When an ordered monolayer of the alkyne C10H18 (R-C≡CH → RCC* + ½ H2, R = octyl) on bare Cu(100) (5.26 molecules per nm², 2 per cell) is calculated with r2SCAN+rVV10 on rev-vdW-DF2 geometries (remark: this kind of calculation missed its lab check; such changes were mostly too negative), the work-function modification Δϕ due to the coating is -2.03 eV.